Simulation summary

Crystal  Symmetry  System  Theory  Remark  Result
tetragonal BaBeTe2  I-42d, No. 122  neutral vacancy on the Be sublattice  r2SCAN  -  net moment change per monovacancy (ΔM_vac) 0.00 Bohr magnetons
trigonal KYPt4  P-3m1, No. 164  -  r2SCAN  -  net spin moment 0.00 μB/atom
trigonal CsNb12C6O6  P-31m, No. 162  (0001) slab  r2SCAN  -  surface formation energy 0.29 J/m2
Al2(CN2)3  C2/m  interstitial He  r2SCAN  in a cell of 22 atoms  single-atom helium binding energy in the host -0.48 eV; excess volume of the cell with one added He atom over the pristine cell 4.6 Å3